{"compound": "AgScRb2Br6", "space_group": "No. 225", "system": "+4.5% (111) biaxial strain", "method": "rSCAN", "hole mass (harmonic mean over directions) [m_e]": 0.741}
{"compound": "ordered In0.375Al0.625Sb", "space_group": "No. 8", "method": "r2SCAN", "hole mass (harmonic mean over directions) [m_e]": 0.158}
{"compound": "3R-molybdenum diselenide", "method": "rev-vdW-DF2", "hole mass (harmonic mean over directions) [m_e]": 0.947, "lab value": "MoSe2 (phase not stated): hole mass = 0.75 m_e (monolayer, spin-resolved, heavier of two spin-split valence bands)"}
{"compound": "ScY3O6", "space_group": "No. 146", "system": "+1% (10-10) biaxial strain", "method": "LDA", "remark": "doubtful", "hole mass (harmonic mean over directions) [m_e]": 2.241}
{"compound": "TiHfPb2O6", "space_group": "No. 123", "method": "PBEsol", "hole mass (harmonic mean over directions) [m_e]": 0.431}
{"compound": "WSSe", "system": "2D slab, ε_biax = +1.6% in plane", "method": "PBEsol", "hole mass (harmonic mean over directions) [m_e]": 2.184, "energy relative to the unstrained cell [meV/atom]": 7.614, "mean in-plane stress, positive in tension [N/m]": 2.476}
{"compound": "alpha-GeTe", "space_group": "R3m", "system": "+0.8% biaxial strain in the (11-20) plane", "method": "WC", "hole mass (harmonic mean over directions) [m_e]": 0.136, "lab value": "GeTe (R3m): hole mass = 0.3 m_e (2e+20 carriers per cm³, density-of-states)"}
{"compound": "ordered Cd0.2Zn0.8S", "space_group": "No. 156", "system": "+2% (0001) biaxial strain, out-of-plane dimension fixed", "method": "PBE", "hole mass (harmonic mean over directions) [m_e]": 0.644}